DFT results

RPBE on r²SCAN geometries run on V on Pd's site in amorphous Pd80Si20, mean over sites (remark: not checked against measurements; a learned potential made the glass; only 2 sites gave a value; sites were chosen for an easy hop of the host's atom) finished: barrier to jump into a neighbouring Pd vacancy = 0.27 eV